Computed values

crystal & symmetry & case & method & out-of-plane strain normal to (11-20) [%] \\
\hline
Mg2CdZnO4 & P3m1, no. 156 & biaxial ε∥ = +2%, (11-20) plane & PBEsol & -2.066 \\
MgCdZnO3 & P3m1, no. 156 & biaxial ε∥ = -1%, (11-20) plane & PBEsol & 0.924 \\
Ba3SrTa2O9 & P-3m1, no. 164 & biaxial ε∥ = -1.6%, (11-20) plane & PBEsol & 1.213 \\
Cu2InScO4 & P-3m1, no. 164 & biaxial ε∥ = +1.5%, (11-20) plane & PBE & -1.262 \\
CoNiO2 & R-3m, no. 166 & biaxial ε∥ = -1.2%, (11-20) plane & PBE & 1.628 \\
hexagonal lithium phosphide & P6_3/mmc, no. 194 & biaxial ε∥ = -0.5%, (11-20) plane & PBE & 0.139 \\
Mg3ZnO4 & P3m1 & -3% biaxial strain in the (11-20) plane & PBEsol & 3.550 \\
GaAl4As5 & R3m, no. 160 & biaxial ε∥ = +0.5%, (11-20) plane & PBEsol & -0.300 \\
HgZnSSe & P3m1 & +0.5% biaxial strain in the (11-20) plane & PBEsol & -0.546 \\
6H-SiC & P63mc & +2.4% biaxial strain in the (11-20) plane & PBEsol & -0.709 \\
In5P2As3 & R3m, no. 160 & biaxial ε∥ = -0.75%, (11-20) plane & PBEsol & 0.574 \\
Nb4CN3 & P-3m1 & -0.8% biaxial strain in the (11-20) plane & PBEsol & 0.506 \\